Calculated properties

reconstructed α-cristobalite SiO2(101) with NH2, after adsorbing 0.6 HF per nm², 1.63 nm^2 surface supercell by r²SCAN+rVV10 (remark: the surface is metastable, as it has a lower form) -> highest occupied level of the slab's upper half (relative to vacuum) -5.81 eV, lowest unoccupied level of the slab's upper half (relative to vacuum) -0.54 eV